First-principles data

## TiWTe8 in P422, (100) surface, 12.9 Å film
PET-MAD-S 1.6 (machine-learned potential) results
surface energy: 0.04 J/m²

## tantalum pentoxide in Pmmn, (010) facet, 6.5 Å film
DFT-PBEsol results
surface energy: 0.77 J/m²

## L12 Ag3Mg in Pm-3m, (111) facet, 7.2 Å film
PBE+D3(BJ) results
remark: doubtful: it includes the strain energy of another functional's geometry
surface energy: 1.31 J/m²

## K2PtH4 in I4/mmm, (100) facet, 11.4 Å film
DFT-PBEsol results
surface energy: 0.25 J/m²

## ReRu in P-3m1, (10-10) facet, 7.1 Å film
DFT-PBEsol results
remark: doubtful: it includes the strain energy of another functional's geometry
surface energy: 3.38 J/m²

## TiMoN in Imma, (100) facet, 8.3 Å film
MACE-MPA-0 (machine-learned potential) results
surface energy: 2.17 J/m²

## Ti2SeS in Imm2, (100) surface, 4.9 Å film
rev-vdW-DF2 results
remark: doubtful: it includes the strain energy of another functional's geometry
surface energy: 1.47 J/m²

## CoNiCu in Imm2, (100) facet, 3.7 Å film
PET-OMat-S (machine-learned potential) results
surface energy: 2.18 J/m²